Calculated properties

At the MACE-MPA-0 (machine-learned potential) level, MgTl2SeSTe2 in P1 shows a Voigt–Reuss–Hill shear modulus of 9.66 GPa, a polycrystalline Young's modulus (Hill) of 25.13 GPa, a Poisson's ratio (Voigt–Reuss–Hill average) of 0.301, a longitudinal acoustic velocity (polycrystalline average) of 2.452 km/s, a transverse wave speed cT in a polycrystalline solid of 1.310 km/s and a Debye temperature (elastic) of 134.9 K.

At the SevenNet-0 (machine-learned potential) level, BaAuSn in P-6m2 shows a Voigt–Reuss–Hill shear modulus of 13.31 GPa, a polycrystalline Young's modulus (Hill) of 36.12 GPa, an elastic stiffness constant C11 of 70.60 GPa, an elastic stiffness constant C12 of 47.05 GPa, an elastic stiffness constant C13 of 26.68 GPa and an elastic stiffness constant C33 of 51.31 GPa.